{"compound": "strontium beryllium oxide (Sr3BeO4)", "space_group": "#57", "method": "r2SCAN+rVV10", "net magnetic moment μ [μ_B/atom]": 0.00}
{"compound": "EuAg7TiV7O8F32", "space_group": "P1", "method": "r²SCAN", "remark": "the magnetic order is undecided", "net magnetic moment μ [μ_B/atom]": 0.12}
{"compound": "Na2Si2O5", "space_group": "#55", "method": "r²SCAN", "net magnetic moment μ [μ_B/atom]": 0.00}
{"compound": "BaTi15C12O6", "space_group": "#193", "method": "r²SCAN", "net magnetic moment μ [μ_B/atom]": 0.00}
{"compound": "Hf5BN3", "space_group": "#156", "method": "r²SCAN", "net magnetic moment μ [μ_B/atom]": 0.00}
{"compound": "cesium hafnium nitride (CsHf2N3)", "space_group": "#36", "method": "r²SCAN", "net magnetic moment μ [μ_B/atom]": 0.00}
{"compound": "Mn3Pt intermetallic", "space_group": "#115", "method": "r²SCAN", "net magnetic moment μ [μ_B/atom]": 0.00}
{"compound": "InGeSiAs", "space_group": "#24", "method": "r²SCAN", "net magnetic moment μ [μ_B/atom]": 0.00}
{"compound": "NaAgBeGeO4", "space_group": "#7", "method": "HSE", "net magnetic moment μ [μ_B/atom]": 0.00}
{"compound": "MgCuZn", "space_group": "Imma", "method": "r²SCAN", "net magnetic moment μ [μ_B/atom]": 0.00}
{"compound": "Hf2Ta4Os2Rh5Sb5Te2", "space_group": "#5", "method": "r²SCAN", "net magnetic moment μ [μ_B/atom]": 0.00}
{"compound": "TaPtAl intermetallic", "space_group": "#216", "method": "r2SCANh", "net magnetic moment μ [μ_B/atom]": 0.00}